Calculated properties

1. La3AgAl3Ge2 in P-62m: PET-MAD-S 1.6 (machine-learned potential) Voigt–Reuss–Hill shear modulus 26.28 GPa, E_VRH 69.62 GPa, c11 78.62 GPa, c12 53.46 GPa, c13 52.65 GPa, c33 137.6 GPa
2. hexagonal OsB₂: PET-OMAD-S (machine-learned potential) Voigt–Reuss–Hill shear modulus 170.6 GPa, E_VRH 431.1 GPa, c11 434.4 GPa, c12 165.9 GPa, c13 218.8 GPa, c33 791.7 GPa [expt.: OsB2 (Pmmn): Young's modulus = 410 GPa]
3. Ca₃Ga₃Ge₂SbO₁₄ in No. 150: GGA-PBEsol Voigt–Reuss–Hill shear modulus 34.42 GPa, E_VRH 93.27 GPa, c11 141.2 GPa, c12 83.48 GPa, c13 76.96 GPa
4. Cu3TaSe2Te2 in Cmm2: PET-OMAD-S (machine-learned potential) Voigt–Reuss–Hill shear modulus 22.04 GPa, E_VRH 54.93 GPa, Poisson's ratio (Hill) 0.246, longitudinal sound velocity vl (polycrystalline) 3.077 km/s, polycrystalline transverse sound velocity 1.785 km/s, Debye temperature from elastic constants 205.8 K
5. MnPb₂ in No. 140: PET-OMat-S (machine-learned potential) (remark: not the ground state) Voigt–Reuss–Hill shear modulus 23.76 GPa, E_VRH 60.18 GPa, c11 83.11 GPa, c12 34.65 GPa, c13 18.98 GPa, c33 77.54 GPa
6. Cu₃GaS₄ in No. 121: MACE-MPA-0 (machine-learned potential) Voigt–Reuss–Hill shear modulus 26.11 GPa, E_VRH 69.96 GPa, c11 91.45 GPa, c12 63.54 GPa, c13 63.32 GPa, c33 91.66 GPa
7. YCuZn in No. 63: PET-OMAD-S (machine-learned potential) Voigt–Reuss–Hill shear modulus 30.84 GPa, E_VRH 82.19 GPa, Poisson's ratio (Hill) 0.333, longitudinal sound velocity vl (polycrystalline) 4.273 km/s, polycrystalline transverse sound velocity 2.140 km/s, Debye temperature from elastic constants 273.2 K
8. NaYW₂O₈ in No. 82: PET-OMAD-S (machine-learned potential) Voigt–Reuss–Hill shear modulus 21.16 GPa, E_VRH 58.45 GPa, c11 143.5 GPa, c12 70.50 GPa, c13 46.11 GPa, c33 129.7 GPa